DFT results

formula & space group & functional & result \\
\hline
LuScPd$_{4}$Ag$_{4}$ & Amm2, #38 & DFT-PBEsol & shear modulus G 61 GPa; Young's modulus E 159 GPa \\
TmIrTe & F$\bar{4}$3m, #216 & r2SCAN+rVV10 & formation enthalpy -1.04 eV/atom \\
ScHf$_{4}$N$_{4}$ & I4/m, #87 & DFT-r2SCAN & net magnetic moment μ 0.00 μ_B/atom \\
BNH & Cmcm, #63 & r2SCAN+rVV10 & mass density 1.61 g/cm^3; signed distance to the hull of all other phases (positive above) 97 meV atom⁻¹; cohesive energy 5.32 eV/atom \\